Calculated properties

C₁₀H₈Br₂N₂Pb (C2/c) by r2SCAN+rVV10 → per-atom electron population of the occupied N(2p) states 3.5, occupied N 2p band centre relative to the VBM -4.68 eV, per-atom electron population of the occupied H(1s) states 0.7, occupied H 1s band centre relative to the VBM -6.20 eV, per-atom electron population of the occupied Pb(6s) states 1.9, occupied Pb 6s band centre relative to the VBM -5.94 eV
K₃Pb(HF₂)F₆ (C2/c) by DFT (r2SCAN) → per-atom electron population of the occupied H(1s) states 0.3, occupied H 1s band centre relative to the VBM -4.47 eV, per-atom electron population of the occupied F(2p) states 5.6, occupied F 2p band centre relative to the VBM -1.02 eV
ZrNi₄Ag (F4̄3m) by DFT (r2SCAN) → per-atom electron population of the occupied Zr(4d) states 3.2, EF-referenced center of mass of the occupied Zr 4d partial DOS -2.70 eV, per-atom electron population of the occupied Ni(3d) states 8.9, EF-referenced center of mass of the occupied Ni 3d partial DOS -1.90 eV, per-atom electron population of the occupied Ag(4d) states 9.7, EF-referenced center of mass of the occupied Ag 4d partial DOS -5.25 eV
Zr4BiSb (I4mm) by DFT (r2SCAN) → per-atom electron population of the occupied Sb(5s) states 1.4, EF-referenced center of mass of the occupied Sb 5s partial DOS -10.37 eV, per-atom electron population of the occupied Sb(5p) states 3.6, EF-referenced center of mass of the occupied Sb 5p partial DOS -3.75 eV
C₁₂H₁₄Cl₄N₂O₂U (P1̄) by r2SCAN+rVV10 → per-atom electron population of the occupied N(2p) states 3.5, occupied N 2p band centre relative to the VBM -6.47 eV, per-atom electron population of the occupied H(1s) states 0.7, occupied H 1s band centre relative to the VBM -5.43 eV, per-atom electron population of the occupied U(6d) states 1.8, occupied U 6d band centre relative to the VBM -2.56 eV
SrYPt₂Zn₂ (P3̄m1) by DFT (r2SCAN) → per-atom electron population of the occupied Y(4d) states 2.3, EF-referenced center of mass of the occupied Y 4d partial DOS -2.95 eV, per-atom electron population of the occupied Pt(5d) states 9.3, EF-referenced center of mass of the occupied Pt 5d partial DOS -3.19 eV, per-atom electron population of the occupied Zn(3d) states 10, EF-referenced center of mass of the occupied Zn 3d partial DOS -7.43 eV
Cs₃K₂PuF₉ (P3̄m1) by r2SCAN+U → per-atom electron population of the occupied Cs(5p) states 5.9, occupied Cs 5p band centre relative to the VBM -5.82 eV, per-atom electron population of the occupied K(3p) states 6.0, occupied K 3p band centre relative to the VBM -10.03 eV, per-atom electron population of the occupied Pu(6d) states 1.2, occupied Pu 6d band centre relative to the VBM -3.71 eV
Cs₃IO₅ (Cmcm) by DFT (r2SCAN) → per-atom electron population of the occupied Cs(5p) states 5.9, occupied Cs 5p band centre relative to the VBM -7.00 eV, per-atom electron population of the occupied I(5p) states 1.6, occupied I 5p band centre relative to the VBM -5.34 eV, per-atom electron population of the occupied O(2p) states 5.1, occupied O 2p band centre relative to the VBM -1.96 eV
Nb₂CuIn (P4/mmm) by DFT (r2SCAN) → per-atom electron population of the occupied Nb(4d) states 4.3, EF-referenced center of mass of the occupied Nb 4d partial DOS -1.88 eV, per-atom electron population of the occupied Cu(3d) states 9.7, EF-referenced center of mass of the occupied Cu 3d partial DOS -3.05 eV, per-atom electron population of the occupied In(5s) states 1.1, EF-referenced center of mass of the occupied In 5s partial DOS -6.50 eV
Na₂CeYF₈ (I4̄m2) by r2SCAN+U → per-atom electron population of the occupied F(2p) states 5.6, occupied F 2p band centre relative to the VBM -5.64 eV
C₃₂H₃₂ClN₄O₄Ru₂ (I4̄) by r2SCAN+rVV10 → per-atom electron population of the occupied C(2p) states 2.8, occupied C 2p band centre relative to the VBM -5.47 eV, per-atom electron population of the occupied O(2p) states 4.7, occupied O 2p band centre relative to the VBM -4.96 eV, per-atom electron population of the occupied Cl(3p) states 5.6, occupied Cl 3p band centre relative to the VBM -2.81 eV
Rb₂BeTe₂ (Ibam) by r2SCAN+rVV10 → per-atom electron population of the occupied Rb(4p) states 6.0, occupied Rb 4p band centre relative to the VBM -11.11 eV, per-atom electron population of the occupied Te(5s) states 1.7, occupied Te 5s band centre relative to the VBM -9.86 eV, per-atom electron population of the occupied Te(5p) states 4.8, occupied Te 5p band centre relative to the VBM -1.35 eV
Sr₂Ru₂Rh₃B₄ (Fmmm) by DFT (r2SCAN) → per-atom electron population of the occupied Ru(4d) states 7.4, EF-referenced center of mass of the occupied Ru 4d partial DOS -2.69 eV, per-atom electron population of the occupied Rh(4d) states 8.3, EF-referenced center of mass of the occupied Rh 4d partial DOS -2.64 eV, per-atom electron population of the occupied B(2p) states 2.4, EF-referenced center of mass of the occupied B 2p partial DOS -3.54 eV
Ca₁₂P₆N (R3̄) by r2SCAN+rVV10 → per-atom electron population of the occupied P(3p) states 4.9, EF-referenced center of mass of the occupied P 3p partial DOS -2.93 eV, per-atom electron population of the occupied N(2p) states 4.9, EF-referenced center of mass of the occupied N 2p partial DOS -3.06 eV
ScPd₆Tl (P4/mmm) by DFT (r2SCAN) → per-atom electron population of the occupied Tl(6p) states 1.9, EF-referenced center of mass of the occupied Tl 6p partial DOS -3.56 eV
Y₂TiRuSi₂ (P4̄m2) by DFT (r2SCAN) → per-atom electron population of the occupied Si(3p) states 3.1, EF-referenced center of mass of the occupied Si 3p partial DOS -2.74 eV